Calculated properties

1. orthorhombic zirconium monosilicide (ZrSi) (Cmcm), migration of a lattice Zr atom into a neighboring V_Zr site, jump distance 3.38 Å, fractional displacement (-0.5, -0.21, -0.5): PBEsol (remark: not checked against measurements) saddle-point energy relative to the initial state 3.36 eV
2. hexagonal tantalum disilicide (TaSi2) (P6_222), migration of a lattice Si atom into a neighboring V_Si site, jump distance 2.55 Å, fractional displacement (0.32, 0.16, 0.33): RPBE (remark: not checked against measurements) saddle-point energy relative to the initial state 0.80 eV
3. cubic rhodium (Rh) (Fm-3m), hop of a single Ge impurity into an adjacent Rh vacancy, jump distance 2.69 Å, fractional displacement (0, 0.5, 0.5): PBEsol (remark: not checked against measurements) saddle-point energy relative to the initial state 0.50 eV
4. Mo (Im-3m), jump of one solute Ti atom into a neighboring Mo vacancy, 2.73 Å jump with fractional vector 0.5, 0.5, 0.5: r²SCAN (remark: not checked against measurements) saddle-point energy relative to the initial state 1.23 eV
5. cubic tungsten (W) (Im-3m), hop of a single Mo impurity into an adjacent W vacancy, jump distance 2.74 Å, fractional displacement (0.5, 0.5, 0.5): RPBE (remark: not checked against measurements) saddle-point energy relative to the initial state 1.56 eV
6. orthorhombic calcium monosilicide (CaSi) (Cmcm), migration of a lattice Si atom into a neighboring V_Si site, jump distance 2.44 Å, fractional displacement (0, -0.14, -0.5): PBEsol (remark: not checked against measurements) saddle-point energy relative to the initial state 0.53 eV
7. RuAl (Pm-3m), jump of one host Ru atom into a neighboring Ru vacancy, 2.98 Å jump with fractional vector 1, 0, 0: r²SCAN (remark: not checked against measurements) saddle-point energy relative to the initial state 2.03 eV
8. cubic copper (Cu) (Fm-3m), hop of a single Zn impurity into an adjacent Cu vacancy, jump distance 2.53 Å, fractional displacement (0, 0.5, 0.5): PBEsol (remark: not checked against measurements) saddle-point energy relative to the initial state 0.57 eV
9. cubic gold (Au) (Fm-3m), hop of a single W impurity into an adjacent Au vacancy, jump distance 2.92 Å, fractional displacement (0, 0.5, 0.5): r²SCAN (remark: not checked against measurements; sensitive to the k-points; not relaxed in its magnetic state; may depend on the cell's size) saddle-point energy relative to the initial state 1.17 eV
10. Al8Mo3 (C2/m), jump of one host Al atom into a neighboring Al vacancy, 2.68 Å jump with fractional vector -0.05, -0.5, 0.18, from the 4i Al site whose nearest neighbor is Al at 2.68 Å to the 4i Al site whose nearest neighbor is Al at 2.68 Å, cell with β = 101°: RPBE (remark: not checked against measurements) saddle-point energy relative to the initial state 0.26 eV, reverse migration barrier 0.72 eV
11. orthorhombic titanium disilicide (TiSi2) (Cmcm), migration of a lattice Si atom into a neighboring V_Si site, Si(4c) → Si(4c) jump between equivalent sites, d = 2.51 Å, fractional displacement (0.5, 0, 0.5), site with nearest neighbor Si at 2.51 Å: RPBE (remark: not checked against measurements) saddle-point energy relative to the initial state 0.53 eV
12. cubic iridium (Ir) (Fm-3m), hop of a single Cr impurity into an adjacent Ir vacancy, jump distance 2.72 Å, fractional displacement (0, 0.5, 0.5): r²SCAN (remark: not checked against measurements) saddle-point energy relative to the initial state 1.56 eV